r²SCAN+rVV10 predicts that Ca4N2Se in Fd-3m has a magnetic moment per atom of 0.0 μB per atom.
DD-RSH-CAM with spin-orbit coupling predicts that Cd3AsI3 in Cmc21 has a computed band gap of 2.5 eV.
r2SCAN predicts that LaRu₂AsN(1 1 0) surface in Cmcm has a work function Φ of 2.0 eV.
r2SCAN predicts that V₃Mo₂Re₄N₈ in Pmn2₁ has a magnetic moment per atom of 0.0 μB per atom.
r²SCAN+U predicts that LaMn₃Fe₄O₁₂ in Im-3 has a K_0 of 204 GPa.
HSE06 predicts that Cu₂MgBeAl₂Te₄Se₂ in P2 has a computed E_g^dir of 2.01 eV, a crystal density of 4.79 g cm⁻³ and a formation energy with respect to competing phases of 55 meV per atom.
r2SCAN predicts that Ba₂IrAu₂(0 1 0) surface in Cmcm has a surface energy per unit area of 0.5 J/m2.
r²SCAN+U predicts that Sr2MgCrO6 in Fm-3m (element: O) has a surface oxygen vacancy formation energy of 0.11 eV.